Simulation summary

compound, space group, case, theory, average volume per atom [Å^3/atom]
Ir3Re, "P6_3/mmc, #194", -, HSE, 14.0
Zr3Sr2O8, "C2/m, #12", under 12 GPa, GGA-PBEsol, 13.8
CdMgGe2As4, "P1, #1", -, SevenNet-l3i5+D3(BJ) (machine-learned potential), 24.9
BiSnCu, "R-3m, #166", -, SevenNet-l3i5 (machine-learned potential), 25.0
LaB4C4, "P-6m2, #187", "(0001) biaxial strain, ε = -1.2%", MS1, 12.7
Nb3B2, "P4/mbm, #127", uniaxial strain ε = +3% along [110], r²SCAN, 12.9
SnIn7Au4Rh2, "Pm, #6", -, HSE, 22.2
Re4W2Ti, "I4mm, #107", -, r²SCAN, 15.2